First-principles data

* monoclinic IrRhCo₂ in Cm: TPSS net magnetization 0.71 μB/atom
* trigonal LiNiGaF₆ in P3̄1c: PBE+U net magnetization 0.22 μB/atom
* goethite (HFeO2) in Pnma: WC net magnetization 0.00 μB/atom
* SrMn2BiO6 in I4mm: r2SCAN+rVV10 net magnetization 0.70 μB/atom
* GdGa2AlO6 in R3, +0.75% uniaxial strain along [0001]: DFT-PBEsol net magnetization 0.70 μB/atom
* Fe2CoPtNi8 in Amm2, -3.6% uniaxial strain along [001]: DFT-PBE net magnetization 1.05 μB/atom
* Fe5Mo3 in Im-3m, +3.6% biaxial strain in the (111) plane, other dimensions held: DFT-PBE net magnetization 1.28 μB/atom
* Ta2NbMoCo8 in P3m1, +2.4% biaxial strain in the (0001) plane: DFT-PBE (remark: doubtful) net magnetization 0.49 μB/atom